crystal	case	method	remark	minimum segregation energy over all sites, relative to a substitutional site in bulk Si (negative if bound) [eV]
B substituting for Si at the Σ3 (112)[1-10] symmetric tilt grain boundary in diamond-cubic Si	charge state -1, single solute atom in a 1.45 nm² boundary cell	DD-PBE0	not checked against measurements; no finite-size charge correction; its zero is rough, as the thin grains aren't like the bulk	-0.26